Simulation summary

Formula	Space group	System	Method	Remark	Result
bixbyite In2O3	Ia-3	Co_In defect, in its lowest form at each charge	DD-r2SCAN	not checked against measurements	relaxation volume ΔV_rel of the 0 charge state -7.6 Å³
RhAl	Pm-3m	N trapped at a vacancy of Rh, N next to 4 Al and 1 Rh	r2SCAN	rough, from a coarse k-mesh	Ω_rel -0.5 Å³
rock-salt TaC	-	V_Ta defect	PBEsol	not checked against measurements	Ω_rel -2.8 Å³; dE_f/dε for biaxial strain in the (001) plane, tension positive 99 meV/%; dE_f/dε (uniaxial stress ∥ [100], tensile ε > 0) 43 meV/%
wurtzite AlN	-	Ta_Al defect, in its lowest form at each charge	r2SCAN	not checked against measurements	relaxation volume in charge state +1 with the Fermi level at the valence band maximum 6.5 Å³; V_rel (q = +1, E_F = CBM) 13.2 Å³; sensitivity of the defect formation energy to biaxial tensile strain in the (001) plane, charge state +1, electron chemical potential at the VBM -103 meV/%; minimum ∂E_form/∂ε over orientations, uniaxial tension along [100] with lateral relaxation, charge state +1, Fermi level at E_v -57 meV/%; maximum strain derivative of the defect formation energy over orientations, uniaxial tension along [100], charge state +1, Fermi level at the VBM -27 meV/%
4H-SiC	-	O_C-P_Si, in its lowest form at each charge	r2SCAN	the pair may not be bound; not checked against measurements	relaxation volume in charge state +3 with the Fermi level at the valence band maximum -0.8 Å³; V_rel (q = +3, E_F = CBM) 0.3 Å³; sensitivity of the defect formation energy to biaxial tensile strain in the (001) plane, charge state +3, electron chemical potential at the VBM -128 meV/%; minimum ∂E_form/∂ε over orientations, uniaxial tension along [100] with lateral relaxation, charge state +3, Fermi level at E_v -82 meV/%; maximum strain derivative of the defect formation energy over orientations, uniaxial tension along [100], charge state +3, Fermi level at the VBM 11 meV/%
bcc Ta	-	Sn_Ta-V_Ta, in the lowest form on its migration path	PBEsol	a rival form or path lies close; this method missed its lab check	Ω_rel -5.1 Å³
quartz (SiO2)	P3_221	Cd_Si defect, in its lowest form at each charge	r2SCAN	a doubtful state; depends on the cell's size; not checked against measurements	relaxation volume ΔV_rel of the 0 charge state 2.1 Å³; slope of the defect formation energy versus biaxial strain in the (001) plane (tensile positive) for charge state 0 41 meV/%; minimum ∂E_form/∂ε over orientations, uniaxial tension along [100] with lateral relaxation, charge state 0 -77 meV/%; highest slope of formation energy vs. tensile strain among defect orientations, uniaxial stress along [100], charge 0 153 meV/%
diamond cubic Si	Fd-3m	Ta_Si defect, in its lowest form at each charge	r2SCAN	-	relaxation volume in charge state +1 with the Fermi level at the valence band maximum 1.2 Å³; V_rel (q = +1, E_F = CBM) -1.6 Å³; sensitivity of the defect formation energy to biaxial tensile strain in the (001) plane, charge state +1, electron chemical potential at the VBM -9 meV/%; minimum ∂E_form/∂ε over orientations, uniaxial tension along [110] with lateral relaxation, charge state +1, Fermi level at E_v -64 meV/%; maximum strain derivative of the defect formation energy over orientations, uniaxial tension along [110], charge state +1, Fermi level at the VBM 55 meV/%
rutile GeO2	P4_2/mnm	Si_i defect, in the lowest form on its migration path	r2SCAN	not checked against measurements	relaxation volume in charge state +4 with the Fermi level at the valence band maximum 20.8 Å³; V_rel (q = +4, E_F = CBM) 53.7 Å³
zinc-blende Si0.5Ge0.5	-	Fe_i defect, an ordered alloy, in its lowest form at each charge	DD-r2SCAN	not checked against measurements	relaxation volume ΔV_rel of the 0 charge state 2.4 Å³; slope of the defect formation energy versus biaxial strain in the (001) plane (tensile positive) for charge state 0 -17 meV/%; strain derivative of the defect formation energy under uniaxial tension along [110], charge state 0 -8 meV/%
monoclinic InGaZnO4	P2/m	Hf_In-F_i, with its cations ordered, in its lowest form at each charge	HSE06	not checked against measurements	relaxation volume ΔV_rel of the 0 charge state 2.7 Å³; slope of the defect formation energy versus biaxial strain in the (001) plane (tensile positive) for charge state 0 -109 meV/%; strain derivative of the defect formation energy under uniaxial tension along [100], charge state 0 -41 meV/%
CoSi	P213	Sb on Si's site	r2SCAN	-	defect relaxation volume (216-site supercell) 10.0 Å³; distance from the point-defect atom to the closest cobalt atom 2.40 Å; Bader charge of the Sb defect atom 0.36 e
rock-salt TiC	Fm-3m	Ta on Ti's site	r2SCAN	not checked against measurements	Ω_rel 2.2 Å³; dE_f/dε for biaxial strain in the (001) plane, tension positive -54 meV/%; dE_f/dε (uniaxial stress ∥ [100], tensile ε > 0) -22 meV/%
alpha-Ti	-	Mn_Ti defect	r2SCAN	the same calculation in PBEsol missed its lab check	Ω_rel -2.5 Å³; dE_f/dε for biaxial strain in the (001) plane, tension positive 28 meV/%; dE_f/dε (uniaxial stress ∥ [100], tensile ε > 0) 9 meV/%
zinc-blende GaP	F-43m	Si on Ga's site next to a vacancy of P, in its lowest form at each charge	DD-r2SCAN	not checked against measurements	relaxation volume ΔV_rel of the 0 charge state -14.4 Å³; (dE_f/dε_∥)_min over orientations, (001) biaxial strain, tension positive, q = 0 40 meV/%; upper bound over defect orientations of the formation energy change per unit tensile biaxial strain in the (001) plane, defect charge 0 202 meV/%; minimum ∂E_form/∂ε over orientations, uniaxial tension along [110] with lateral relaxation, charge state 0 -16 meV/%; highest slope of formation energy vs. tensile strain among defect orientations, uniaxial stress along [110], charge 0 176 meV/%
cubic Co	Fm-3m	V_Co defect	PBEsol	the same calculation in RPBE missed its lab check	Ω_rel -3.3 Å³; dE_f/dε for biaxial strain in the (111) plane, tension positive 73 meV/%; dE_f/dε (uniaxial stress ∥ [100], tensile ε > 0) 13 meV/%